Within HSE06, terbium metaborate (space group Pbcn, #60) (remark: 4f levels left out) is found to have a calculated E_gap of 7.2 eV.